Task: estimate the hybrid DFT (HSE06) result for KCaScF$_6$ (space group P$\bar{6}$).
Answer: lowest zone-center optical phonon frequency (negative if imaginary) 70.01 cm⁻¹

Q: What does hybrid DFT (HSE06) give for Ba2LaRuO6 (space group R-3) (remark: not the ground state; doubtful: two programs disagree under PBEsol)?
A: The lowest zone-center optical phonon frequency (negative if imaginary) is 35.16 cm⁻¹.